Sc$_{2}$AgCuS$_{3}$Te (space group Cm) / rMS-RPBEl (remark: doubtful: it includes the strain energy of another functional's geometry) / formation energy per atom -0.95 eV per atom
Zn3MgO (space group Pm-3m) / DFT (PBEsol) / formation energy per atom -0.10 eV per atom
ordered Sn$_{0.25}$Si$_{0.25}$Ge$_{0.5}$ (space group Pmc2$_{1}$) / MACE-MPA-0 (machine-learned potential) / formation energy per atom 0.06 eV per atom
SnNa$_{2}$MgS$_{4}$ (space group I-4) / r2SCAN meta-GGA / formation energy per atom -1.18 eV per atom
ordered In$_{0.25}$Al$_{0.75}$Sb$_{0.25}$As$_{0.75}$ (space group P3m1) / PET-MAD-S 1.6 (machine-learned potential) / formation energy per atom -0.44 eV per atom
LaAu4In3 (space group P4/mmm) / TM / formation energy per atom -0.28 eV per atom
GaRuMnNb (space group F-43m) / MACE-MPA-0 (machine-learned potential) / formation energy per atom -0.32 eV per atom
GaIn$_{5}$As$_{3}$Sb$_{3}$ (space group Pmm2) / mBEEF (remark: doubtful: it includes the strain energy of another functional's geometry) / formation energy per atom -0.24 eV per atom
Rh2TiGe (space group Fm-3m) / r2SCAN meta-GGA / formation energy per atom -0.71 eV per atom
MnFeSi2 (space group P4/mmm) / PET-OMat-S (machine-learned potential) / formation energy per atom -0.44 eV per atom
Ga$_{2}$In$_{2}$SbTe$_{3}$ (space group Imm2) / MS-PBEl (remark: doubtful: it includes the strain energy of another functional's geometry) / formation energy per atom -0.16 eV per atom
cubic LaTiO3 (space group Pm-3m) / DFT (PBEsol) / formation energy per atom -3.31 eV per atom
Ru2MoNiAl4 (space group P4mm) / r2SCAN meta-GGA / formation energy per atom -0.55 eV per atom
PdCoAs (space group P4/nmm) / DFT (PBEsol) / formation energy per atom -0.40 eV per atom
Ni$_{3}$Ti$_{4}$ (space group P6/mmm) / RPA@r²SCAN / formation energy per atom -0.28 eV per atom
Ga$_{6}$NPAs$_{4}$ (space group Pm) / r2SCAN meta-GGA / formation energy per atom -0.38 eV per atom
GeSb$_{2}$S$_{4}$ (space group R-3m) / revTPSS (remark: doubtful: it includes the strain energy of another functional's geometry) / formation energy per atom -0.09 eV per atom
PbFBr (space group P4/nmm) / HSE06 hybrid DFT (remark: doubtful: it includes the strain energy of another functional's geometry) / formation energy per atom -1.74 eV per atom
AuBa (space group Pnma) / AM05 (remark: doubtful: it includes the strain energy of another functional's geometry) / formation energy per atom -0.65 eV per atom
RbLiZnTe2 (space group I-4m2) / PET-OMAD-S (machine-learned potential) / formation energy per atom -0.84 eV per atom
In$_{2}$CuAu$_{2}$Ni (space group P3m1) / HSE06 hybrid DFT (remark: doubtful: it includes the strain energy of another functional's geometry) / formation energy per atom -0.10 eV per atom
CsHTe (space group P2$_{1}$/m) / PBEsol+D4 / formation energy per atom -0.52 eV per atom
Hg$_{2}$ZnMg$_{3}$S$_{4}$Se$_{2}$ (space group P1) / HSE06 hybrid DFT (remark: doubtful: it includes the strain energy of another functional's geometry) / formation energy per atom -0.99 eV per atom
FeMg$_{6}$S$_{6}$O$_{2}$ (space group I4/mmm) / TM / formation energy per atom -1.40 eV per atom
InZnY (space group C2/m) / r2SCAN meta-GGA / formation energy per atom -0.54 eV per atom
TlAuTe$_{2}$ (space group I-42d) / PET-MAD-S 1.6 (machine-learned potential) / formation energy per atom -0.12 eV per atom
Ti$_{2}$Si$_{2}$WC$_{5}$ (space group P3m1) / vdW-DF3-opt1 / formation energy per atom 0.03 eV per atom
C$_{10}$H$_{2}$F$_{4}$O$_{2}$Se (space group P-1) / PBEsol+D3(BJ) / formation energy per atom -0.33 eV per atom
InScS$_{2}$ (space group R-3m) / r2SCAN meta-GGA / formation energy per atom -1.51 eV per atom
Ni$_{2}$La$_{3}$CaSi$_{2}$ (space group P1) / HSE06 hybrid DFT (remark: doubtful: it includes the strain energy of another functional's geometry) / formation energy per atom -0.54 eV per atom
Ti2P (space group Pnma) / r2SCAN meta-GGA / formation energy per atom -1.17 eV per atom
Ti3Ni2Al (space group P4/mmm) / r²SCAN+rVV10 / formation energy per atom -0.37 eV per atom